DFT results

When interstitial nitrogen in an amorphous Ta$_2$O$_5$ stack between TiN(001) electrodes, enriched by 5.2 O per nm² (0.8 Å from the electrode's outer plane at interface 1, 8.6×10¹³ per cm²) is calculated with r2SCAN meta-GGA (remark: one site in one model; another form of the defect shifts it differently; only its sign was checked against measurements), the Δφ$_{bn}$ (positive if EWF rises) is 0.01 eV.
When Nb_Hf in the TiN(001)/m-HfO$_2$(010)/TiN(001) stack with 7.5 excess O per nm² (3.0 Å from the electrode's outer plane at interface 1, at a site bonded to 7 O, 9.4×10¹³ per cm²) is calculated with LAK (remark: one site in one model; only its sign was checked against measurements), the Δφ$_{bn}$ (positive if EWF rises) is -0.10 eV.
When N on O's site in a stack of monoclinic HfO$_2$(010) between Mo(110) electrodes (4.4 Å from the electrode's outer plane at interface 1, in the monoclinic HfO2, at a site bonded to 3 Hf, 9.4×10¹³ per cm²) is calculated with HSE06 hybrid DFT (remark: one site in one model; only its sign was checked against measurements), the Δφ$_{bn}$ (positive if EWF rises) is 0.26 eV.
We ran LAK on Ti on Hf's site in a stack of amorphous HfO2 between Ru(0001) electrodes (2.8 Å from the electrode's outer plane at interface 1, at a site bonded to 5 O + 3 Ru, 10.5×10¹³ per cm²) (remark: one site in one model; includes a wider rearrangement of the stack; another form of the defect shifts it differently; only its sign was checked against measurements) and found that its Δφ$_{bn}$ (positive if EWF rises) is 0.18 eV.
When Al on Ti's site in a stack of amorphous ZrO2 between TiN(001) electrodes with 5.2 more O per nm² (in the electrode's outer plane at interface 1, at a site bonded to 5 N + 1 O, 8.6×10¹³ per cm²) is calculated with GGA-PBEsol (remark: one site in one model; another form of the defect shifts it differently; only its sign was checked against measurements), the Δφ$_{bn}$ (positive if EWF rises) is 0.04 eV.